Calculated properties

Sr₂In₂Al (No. 12), (001) face, 10.5 Å slab by OFR2 → work function φ 2.9 eV
Mg₅Pt₆In (No. 71), (001) face, 6.3 Å slab by r²SCAN → work function φ 4.3 eV
BaCuGa₂ (No. 63), (001) face, 3.5 Å slab by r2SCAN+D3(BJ)-ATM → work function φ 3.7 eV
Cu₆Zn₅Ge (No. 10), (001) face, 6.4 Å slab by GGA-PBEsol → work function φ 4.8 eV
HfZrAg (No. 123), (110) face, 4.5 Å slab by r²SCAN → work function φ 3.9 eV
Ti₄RhAg, (110)-oriented film, ~8 Å thick, outermost Rh replaced by Cu by HSE (remark: doubtful) → work function φ 3.8 eV
Fe₂Co₃Ge (No. 164), (101̄0) face, 10.3 Å slab by HSE → work function φ 3.9 eV
HfCo6Si6 (P6/mmm), (10-11) surface, 3.7 Å film by HSE → work function φ 4.8 eV